DFT results

Formula	System	Method	Remark	Average Bader charge before modification on lifted surface O bonded to 2 added H [e]	Mean Bader charge after the modification, lifted surface O bonded to 2 H of the added atoms [e]	Average pre-modification O–Al bond distance over the unbroken backbonds of lifted surface O coordinated to 2 added H [Å]	Average post-modification O–Al bond distance over the unbroken backbonds of lifted surface O coordinated to 2 added H [Å]
HF-dosed fluorinated α-Al2O3(0001), 15.3 bridging F/nm² before dosing and 5.8 HF/nm² adsorbed	surface unit cell of 1.37 nm²	r²SCAN+rVV10	a rebuilt layer, which a real surface needn't reach	-1.73	-1.37	1.919	1.837